First-principles data

compound  theory  segregation free energy at grain boundaries (ΔF_seg) [eV]  solute segregation energy at the strongest trapping site [eV]  solute-induced volume change ΔV per solute atom [Å^3]
B in Al at 600 K  DFT-r2SCAN  -0.772  -1.06  10.8
nickel containing dissolved chromium at 550 kelvin  DFT-r2SCAN  -0.167  -0.209  2.39
aluminum containing dissolved strontium at 500 kelvin  DFT-r2SCAN  -1.74  -2.55  25.8
copper containing dissolved manganese at 600 kelvin  DFT-r2SCAN  -0.234  -0.346  3.48
copper containing dissolved cobalt at 800 kelvin  DFT-r2SCAN  -0.088  -0.074  0.419
aluminum containing dissolved nickel at 450 kelvin  DFT-r2SCAN  -0.629  -0.988  -9.05
copper containing dissolved molybdenum at 650 kelvin  DFT-r2SCAN  -0.439  -0.563  5.63
nickel containing dissolved lead at 400 kelvin  DFT-r2SCAN  -1.07  -1.44  11.8